First-principles data

Q: What does DFT (PBE) give for hcp gold?
A: The DOS near E_F (about ±0.2 eV) is 0.296 states/eV per atom and the average Fermi velocity is 13.02 10⁵ m/s.

Q: What does DFT (PBE) give for NaBi3 (Pm-3m, no. 221) (remark: doubtful)?
A: The average Fermi velocity is 8.389 10⁵ m/s.